Simulation summary

Crystal; System; Method; Remark; Isotropic ⁶⁷Zn hyperfine coupling (mean over 8 sites where that is Zn) [MHz]; Isotropic ⁶⁷Zn hyperfine coupling (lowest of 8 sites where that is Zn) [MHz]; Isotropic ⁶⁷Zn hyperfine coupling (highest of 8 sites where that is Zn) [MHz]; Scatter (1σ) of the isotropic ⁶⁷Zn hyperfine coupling (over 8 sites where that is Zn) [MHz]
amorphous InGaZnO4 quenched at 270 K/ps; "metal with the most spin at interstitial H (charge 0; with a neutral H atom or a hole on O)"; r2SCAN meta-GGA; "a learned potential made the glass; the isotropic part lacks core polarization; such forms are almost never the stable ones; some sites aren't minima in HSE06; most sites ionize in HSE06"; -33.0; -64.0; 1.0; 26